Simulation summary

| Formula | Space group | Case | Functional | Remark | Result | measured |
|---|---|---|---|---|---|---|
| Bi1 I1 Zn1 | Cmcm, no. 63 | uniaxially strained by +1.6% along [001], zero transverse strain | PBEsol0 | doubtful | calculated smallest direct gap 0.953 eV | - |
| B5N4As | Imm2 | - | r2SCAN+rVV10 | - | calculated band gap 0.0 eV | - |
| Al3 Ga1 Mo4 Zr4 | Amm2, no. 38 | biaxial ε∥ = +1.2%, (001) plane | DFT (PBEsol) | doubtful | energy relative to the unstrained cell 4.715 meV/atom | - |
| NaAgLiRhH6 | P3m1 | - | DFT-LDA | - | hole mass (harmonic mean over directions) 0.679 m_e; shear modulus (Hill average) 13.02 GPa; Young's modulus (Hill average) 32.30 GPa; highest zone-centre vibration of the computed cell 1906 cm⁻¹; Poisson's ratio (Hill average) 0.241 | - |
| O4 Sc1 V1 | P2/c, no. 13 | under 12 GPa pressure | DFT (PBEsol) | - | lowest optical phonon at the zone centre (negative if imaginary) 170.8 cm⁻¹; mean electronic relative permittivity 6.880; long-wavelength refractive index (mean over directions) 2.623 | - |
| Cu1 Hf1 Si2 | P4/nmm, no. 129 | biaxial ε∥ = -2.4%, (001) plane | r2SCAN meta-GGA | - | lowest optical phonon at the zone centre (negative if imaginary) 110.3 cm⁻¹ | - |
| As3 S1 Sc1 Y3 | Amm2, no. 38 | - | r2SCAN meta-GGA | - | mean distance from Y to its 6 nearest neighbours 2.857 Å | - |
| Bi1 O5 V1 | C2/c, no. 15 | - | HSE06 hybrid DFT | - | mean distance from the Bi site to its 6 nearest neighbours 2.077 Å | - |
| MgWS4 | P2/c | - | DFT-LDA | - | volume 19 Å³ per atom | - |
| Al1 Fe2 Ni2 | R-3m, no. 166 | - | HSE06 hybrid DFT | - | volume 12 Å³ per atom | - |
| As1 Rb1 Sr1 | P4/nmm, no. 129 | - | DFT (PBEsol) | - | elastic Debye temperature 142.7 K | - |
| SrTiPt2Ga | I-4m2 | - | r2SCAN meta-GGA | - | density 9.838 g/cm³; mean distance to the nearest neighbour 2.720 Å; lattice constant a 4.166 Å; lattice constant c 11.58 Å; mean distance from the Ga site to its 4 nearest neighbours 2.589 Å | - |
| RhPd5 | P4/mmm | -2% biaxial strain in the (100) plane | PET-OMat-S (machine-learned potential) | without LO-TO splitting | top optical phonon 226 cm⁻¹ | - |
| Hf1 Mo1 S6 Ta1 | P3m1, no. 156 | - | PBEsol+DMFT | - | calculated band gap 0.0 eV | - |
| Al4 As2 Bi3 Ga1 | I-4m2, no. 119 | - | HSE06 hybrid DFT | - | calculated smallest direct gap 0.635 eV | - |
| Al1 Co1 Cu1 Nb1 | F-43m, no. 216 | - | r2SCAN meta-GGA | without LO-TO splitting | top optical phonon 307 cm⁻¹ | - |
| Se5 Sn4 Sr1 | Immm, no. 71 | -3% [010] uniaxial strain | HSE06 hybrid DFT | - | calculated smallest direct gap 0.383 eV | - |
| Ge2 Sc1 | Cmcm, no. 63 | +3.6% [001] uniaxial strain | r2SCAN meta-GGA | - | longest distance from Ge to its first shell of neighbours 3.046 Å; mean transverse strain -0.905 % | - |
| Ag1 Mg1 Na1 S4 Sn1 | I-4, no. 82 | +1.6% [001] uniaxial strain | TASK | - | calculated smallest direct gap 2.680 eV | - |
| hexagonal VSi2 | - | - | HSE06 hybrid DFT | - | calculated band gap 0.0 eV | band gap = 0 eV (a metal, no gap) |
| Br2 Fr1 K1 | R-3m, no. 166 | - | DFT (PBEsol) | - | static permittivity 6 | - |
| AuAsS2 | Pm | - | BEEF-vdW | - | bulk modulus 14 GPa | - |
| Ag1 Au4 Sn3 | Pmm2, no. 25 | -2% [001] uniaxial strain | TM | - | density of states within about 0.2 eV of the Fermi level 0.385 states/eV per atom | - |
| Ag2 S3 Se1 Sn1 Zn1 | Cm, no. 8 | - | HSE06 hybrid DFT | - | volume 24 Å³ per atom | - |